Simulation summary

Calculations on ZnAl2SnN4 (No. 6) (+1% biaxial strain in the (001) plane) with DFT (r2SCAN) yield an E(ε) − E(0) of 2.500 meV/atom and an avg. in-plane stress (+ = tension) of 3.539 GPa.
With DFT-PBEsol, we obtain for Pb4Cu4TeSSe4 (No. 2) (+1.2% biaxial strain in the (100) plane) an E(ε) − E(0) of 0.790 meV/atom and an avg. in-plane stress (+ = tension) of 0.482 GPa.
Calculations on Mg2ZrPbO6 (R3) (+3% biaxial strain in the (0001) plane, other dimensions held) with MACE-MPA-0+D3(BJ) (machine-learned potential) yield an E(ε) − E(0) of 23.30 meV/atom and an avg. in-plane stress (+ = tension) of 9.798 GPa.
Calculations on SmAuGe (No. 36) (-1% biaxial strain in the (0001) plane) with SevenNet-0 (machine-learned potential) yield an E(ε) − E(0) of 1.258 meV/atom and an avg. in-plane stress (+ = tension) of -0.892 GPa.